DFT results

Crystal & Space group & Case & Theory & Remark & Result \\
\hline
lead cobalt tungsten oxide (Pb2CoWO6) & #12 & Cr_Co, 1 out of 4 & r2SCAN meta-GGA & not the ground state & total spin magnetic moment of the cell 11 Bohr magnetons; highest spin moment of any atom 2.572 Bohr magnetons \\
Ta$_2$MoMn & P4/mmm, no. 123 & Nb on the Ta site (NbTa), 1 in 16 & r2SCAN meta-GGA & - & substitutional energy 0.20 eV \\
MnRhTe & - & (110)-oriented slab, about 11 Å thick (on the ordered crystal's own axes) & vdW-DF2 & - & calculated energy gap 0.00 eV \\
VTe$_2$ & P$\bar{3}$m1, no. 164 & Ti on the vanadium site ($\mathrm{Ti_{V}}$), 1 in 9 & rev-vdW-DF2 & - & density of states N(E) averaged over approximately E$_F$ ± 0.4 eV 0.799 states/eV per atom; spin polarization near the Fermi level 26.54 %; total spin magnetic moment of the cell 7.532 Bohr magnetons; highest spin moment of any atom 1.027 Bohr magnetons \\
(100)-oriented BaAg$_4$Sb$_2$ surface & P4$_2$/mnm, no. 136 & 8.5 Å film & r2SCAN meta-GGA & - & work function Φ 4.12 eV \\
Mn$_2$Fe & C2/c, no. 15 & - & MACE-MPA-0 (machine-learned potential) & - & G$_H$ 102.3 GPa; VRH Young's modulus 270.7 GPa; Poisson's ratio from the Hill-averaged bulk and shear moduli 0.323; polycrystalline longitudinal sound velocity 6.734 km s⁻¹; aggregate shear-wave velocity V$_S$ 3.445 km s⁻¹; θ$_D$^el 522.4 K \\
Ag$_3$Sn & - & (100)-oriented slab, about 9 Å thick ({11-20} on the underlying hexagonal axes), with Pd for the outermost Ag & r2SCAN meta-GGA & - & work function Φ 4.57 eV \\
(100)-oriented MgTe surface & P4$_2$/mnm, no. 136 & 3.9 Å film & r2SCAN meta-GGA & - & ionization potential 5.94 eV \\